Computed values

extra H atom at an interstitial site near the amorphous La2O3/amorphous SiO2 interface, a-La2O3 side, 3.0 Å from interface 2, nearest neighbors 1 La and 1 O (q = +1), 3 La (q = -1) | DFT-HSE06 (remark: one site in one model; one charge is only metastable; the H stays a proton, with its electrons on the stack's own atoms; not converged with the cell's size; its depth differs with its charge; this method missed its lab check) | trap energy ET − EV for the +1/0 transition, with respect to the a-La2O3 valence band 4.80 eV | thermodynamic transition level (+1/0), energy below the conduction band minimum of amorphous La2O3 -0.08 eV | trap energy ET − EV for the +1/0 transition, with respect to the a-SiO2 valence band 6.91 eV | thermodynamic transition level (+1/0), energy below the conduction band minimum of amorphous SiO2 0.56 eV